DFT results

| formula | space group | functional | remark | formation energy per atom [eV/atom] |
|---|---|---|---|---|
| monoclinic InSb3P2As2 | Cm | r²SCAN | doubtful: it relaxed to a cell whose proportions differ from the given one's by over 8% | 0.07 |